Task: estimate the r²SCAN with a full core hole result for an O atom (neighbours Ga at 1.80 Å (which has 4 O), Zn at 1.86 Å (4 O), Zn at 1.94 Å (4 O); 2.52 Å from the defect) at an O vacancy (charge +2; the missing O was bonded to 1 In, 1 Ga and 1 Zn; nearest metals In at 1.7 Å, Zn at 2.1 Å, Zn at 3.0 Å, Ga at 3.1 Å and Ga at 3.4 Å) in glassy InGaZnO4 (remark: such values missed their lab check; a learned potential made the glass; includes a lasting rearrangement of the glass).
Answer: ΔE_onset (O K-edge XAS, relative to the same atom without the defect) -0.20 eV and centre-of-gravity shift of the O K-edge absorption spectrum with respect to the same atom in the defect-free cell 0.05 eV